DFT results

compound; case; theory; remark; result
adlayer of CuCp on Al/Cu-terminated θ-CuAl2(101); lateral cell area: 1.41 nm²; optB88-vdW//rev-vdW-DF2; "not checked against measurements; may be far too high, as forms that rebuild the surface were set aside"; average formation energy per adsorbate at a coverage of 5.0 nm⁻², relative to bulk Cu and gas-phase CH4 and H2 5.86 eV
OH adsorbates on η2-CuAl(001) with Al/Cu termination, b < c < a axis convention; lateral cell area: 1.23 nm²; r²SCAN+rVV10//rev-vdW-DF2; not checked against measurements; average formation energy per adsorbate with respect to H2O and H2 gases, 0.8 adsorbates/nm² -1.43 eV
C adlayer on the Rh(100) surface; lateral cell area: 1.16 nm²; rev-vdW-DF2; the surface itself rearranges; average formation energy per adsorbate with respect to CH4 and H2 gases, 15.5 adsorbates/nm² 1.50 eV
OH/RuAl(110), Al/Ru-terminated surface; lateral cell area: 1.01 nm²; r²SCAN+rVV10//rev-vdW-DF2; "not checked against measurements; the slab's lower magnetic state isn't used"; "average formation energy per adsorbate with respect to H2O and H2 gases, 1.0 adsorbates/nm² -0.86 eV; average formation energy per adsorbate with respect to H2O and H2 gases, 3.9 adsorbates/nm² -0.90 eV; average formation energy per adsorbate with respect to H2O and H2 gases, 5.9 adsorbates/nm² -0.89 eV; average formation energy per adsorbate with respect to H2O and H2 gases, 7.9 adsorbates/nm² -0.81 eV; average formation energy per adsorbate with respect to H2O and H2 gases, 9.9 adsorbates/nm² -0.81 eV"
NH adsorbed on Ir(100); lateral cell area: 1.19 nm²; rev-vdW-DF2; -; "average formation energy per adsorbate with respect to NH3 and H2 gases, 0.8 adsorbates/nm² -0.28 eV; average formation energy per adsorbate with respect to NH3 and H2 gases, 3.4 adsorbates/nm² -0.25 eV; average formation energy per adsorbate with respect to NH3 and H2 gases, 5.0 adsorbates/nm² -0.06 eV; average formation energy per adsorbate with respect to NH3 and H2 gases, 6.7 adsorbates/nm² 0.04 eV; average formation energy per adsorbate with respect to NH3 and H2 gases, 8.4 adsorbates/nm² 0.09 eV; average formation energy per adsorbate with respect to NH3 and H2 gases, 10.1 adsorbates/nm² 0.14 eV"
layer of I atoms on the Al-terminated (110) facet of D0₂₃-type ZrAl3; lateral cell area: 1.47 nm²; optB88-vdW//rev-vdW-DF2; "not checked against measurements; the surface itself rearranges; at best metastable in rev-vdW-DF2; may be far too high, as forms that rebuild the surface were set aside"; average formation energy per adsorbate with respect to I2 gas, 7.5 adsorbates/nm² -1.41 eV
layer of adsorbed cyclopentadienyl (Cp) on the Al-terminated (10-11) surface of Ni2Al3; lateral cell area: 1.21 nm²; RPBE//rev-vdW-DF2; "not checked against measurements; a forced packing, past saturation"; average formation energy per adsorbate with respect to CH4 and H2 gases, 5.8 adsorbates/nm² 7.74 eV
N,N'-dimethylacetamidinate (Me-amd) overlayer on the Al-terminated NiAl(100) surface; 1.49 nm² cell, Me-amd: N,N'-dimethylacetamidinate; optB88-vdW//rev-vdW-DF2; not checked against measurements; "average formation energy ΔE_form per adsorbed species at 0.7 adsorbates/nm², with gaseous CH4, NH3 and H2 as references 1.40 eV; average formation energy ΔE_form per adsorbed species at 1.3 adsorbates/nm², with gaseous CH4, NH3 and H2 as references 1.44 eV; average formation energy ΔE_form per adsorbed species at 2.0 adsorbates/nm², with gaseous CH4, NH3 and H2 as references 1.49 eV; average formation energy ΔE_form per adsorbed species at 2.7 adsorbates/nm², with gaseous CH4, NH3 and H2 as references 1.52 eV; average formation energy ΔE_form per adsorbed species at 3.3 adsorbates/nm², with gaseous CH4, NH3 and H2 as references 1.78 eV; average formation energy ΔE_form per adsorbed species at 4.0 adsorbates/nm², with gaseous CH4, NH3 and H2 as references 2.30 eV"